Formula; Symmetry; Case; Functional; Remark; Result; experiment
AuH₄WNS₄; No. 82; -; r2SCAN+rVV10; doubtful: it includes the strain energy of another functional's geometry; formation energy per atom -0.44 eV atom⁻¹; -
CdIn₂SiAs₂P₂; No. 42; -; GGA-PBEsol; -; "polycrystalline longitudinal elastic wave velocity v_l 4.708 km/s; shear sound speed (polycrystalline) 2.545 km/s; Debye temperature Θ_D from the average sound velocity 291.4 K"; -
epsilon-Ag₃Sn; -; uniaxially strained by -1.5% along [010]; r²SCAN; -; "theoretical density 9.798 g/cm^3; nearest-neighbor distance averaged over all atoms 2.951 Å; distance from silver to the closest atom in its first coordination shell 2.946 Å; maximum distance from Ag to its first-shell neighbors 3.057 Å; average transverse strain 0.528 %"; unstrained Ag3Sn (Pmmn): density = 9.83 g/cm³ (aged filings)
RbLiBr₂; No. 71; at a pressure of 3 GPa; GGA-PBEsol; -; calculated energy band gap 4.26 eV; -
CsYIn₂I₄Br₂; No. 1; uniaxially strained by +2% along [001]; GGA-PBEsol; -; "frequency of the lowest Γ-point optical mode (negative values denote imaginary frequencies) 24.07 cm⁻¹; relative permittivity ε_r (electronic contribution, averaged over directions) 4.428; directionally averaged long-wavelength refractive index 2.104"; -
VTaCN; No. 157; -; GGA-PBEsol; -; formation energy per atom -0.68 eV atom⁻¹; -
Sc₃GaN₄; No. 65; -; HSE; -; calculated lowest direct band-gap energy E_dir 1.569 eV; -
TaRhRu; P63/mmc; -; HSE; -; calculated energy band gap 0.00 eV; -
LaTaO4; I41/amd; -; GGA-PBEsol; -; "isotropic average of the lattice thermal conductivity tensor at room temperature 5.055 W/m·K; κ_lat ⊥ c at room temperature 4.379 W/m·K; c-axis phonon thermal conductivity κ_ph at room temperature 6.406 W/m·K; mean κ_lat of the monoisotopic crystal at room temperature 5.056 W/m·K"; -
Cd3ZnSe2Te2; R3m; -; r2SCAN+SOC; -; average volume per atom 30.3 Å³/atom; -
Ba3SrAsBiO; Imm2; -; r²SCAN; -; average volume per atom 34.1 Å³/atom; -
Ga2Sb2TeS3Se2; P1; -; GGA-PBEsol; -; "directionally averaged hole effective mass (harmonic mean) 0.491 mₑ; Hill-averaged shear modulus G_H 10.45 GPa; E_Hill 27.10 GPa; Poisson's ratio (Hill) 0.296; polycrystalline longitudinal elastic wave velocity v_l 2.807 km/s"; -
Zn₃S₂Te; No. 44; -; HSE; -; average volume per atom 22.7 Å³/atom; -
La₂RhSe; No. 123; -; GGA-PBEsol; -; Debye temperature Θ_D from the average sound velocity 216.6 K; -
TiNbVBi; No. 139; +1% equibiaxial strain in (100); r²SCAN; without LO-TO splitting; top zone-centre optical mode 248 cm⁻¹; -
MoNi; Pmma; -; HSE; doubtful: it includes the strain energy of another functional's geometry; formation energy per atom 0.13 eV atom⁻¹; -
HfNb₃C₂N₂; No. 156; -; r²SCAN; -; average volume per atom 11.7 Å³/atom; -
Hf₂AlN; No. 166; -; BLYP; -; calculated energy band gap 0.00 eV; -
Sb₂Se₃; No. 11; -; HISS; -; calculated energy band gap 0.75 eV; Sb2Se3 (Pnma): band gap = 1.2 eV (300 K)
RbNa₂SbO₄; No. 121; -; RPA@r2SCAN; -; formation energy per atom -1.80 eV atom⁻¹; -
Cs₂SeCl₄Br₂; No. 139; -; r²SCAN; -; average volume per atom 32.8 Å³/atom; -
MgY2; P4/mmm; -; r²SCAN; -; "length of lattice vector a 3.726 Å; cell length c 12.86 Å; theoretical density 3.759 g/cm^3; nearest-neighbor distance averaged over all atoms 3.344 Å; average distance from Y to its 12 nearest neighbors 3.547 Å"; -
Al5P2As2Sb; R3m; -; r²SCAN; without LO-TO splitting; top zone-centre optical mode 454 cm⁻¹; -
BeTe; No. 136; uniaxially strained by +2% along [110]; r²SCAN; -; average transverse strain -0.591 %; -
Au₂SbTe; No. 38; -; r²SCAN; -; "electronic density of states near the Fermi level (within about 0.2 eV) 0.425 states/eV per atom; average electron speed at the Fermi level 7.498 10⁵ m/s; Drude ħω_p (rms average over x, y and z) 5.605 eV; product of resistivity and electron mean free path, averaged over directions 14.43 10⁻¹⁶ Ω m²"; -
Co₂ZnPb; No. 71; -; vdW-DF; -; magnetization M 0.18 Bohr magnetons per atom; -
HfZrTa₂N₂; No. 74; -; GGA-PBEsol; -; formation energy per atom -1.23 eV atom⁻¹; -
Ni₂Cd₃; No. 164; cell parameters taken from Pd₂Cd₃; HSE; -; electronic density of states near the Fermi level (within about 0.2 eV) 0.405 states/eV per atom; -
ZrRhBi; No. 216; -2% equibiaxial strain in (001); optB88-vdW; -; "E_strain 11.67 meV atom⁻¹; half-trace of the in-plane stress tensor (compression negative) -4.253 GPa"; -
W₂IrNi; No. 25; uniaxially strained by +1.5% along [100]; r²SCAN; -; "electronic density of states near the Fermi level (within about 0.2 eV) 0.616 states/eV per atom; average electron speed at the Fermi level 4.401 10⁵ m/s; E_strain 4.438 meV atom⁻¹; uniaxial stress (tension positive) 6.783 GPa"; -
Ru₂AlSi₂; No. 164; -; GGA-PBEsol; doubtful: the cell is unstable against strain in DFT; "elastic stiffness constant C11 291.7 GPa; elastic stiffness constant C12 130.5 GPa; elastic stiffness constant C13 136.2 GPa; elastic stiffness constant C33 392.9 GPa; elastic stiffness constant C44 -19.40 GPa"; -
ZnAlBSe₄; No. 82; cell parameters taken from ZnAlBS₄; GGA-PBEsol; -; "frequency of the lowest Γ-point optical mode (negative values denote imaginary frequencies) 88.71 cm⁻¹; relative permittivity ε_r (electronic contribution, averaged over directions) 7.722; directionally averaged long-wavelength refractive index 2.779; double refraction (n_e − n_o) -0.070"; -